Calculated properties

At the ωB97M-V//r²SCAN+rVV10 level, the ligand transfer F* + AlH(CH3)2 → H* + AlF(CH3)2, which hands H to the added Al atom (originally bonded to 5 F) on α-AlF₃(01-12) with an added AlF₃ monomer (1.92 nm² cell) (remark: not checked against measurements) shows an E(most strongly bound state found) − E(separated reactants) of -3.05 eV and a reaction energy from the most strongly bound state found to the separated products of 2.81 eV.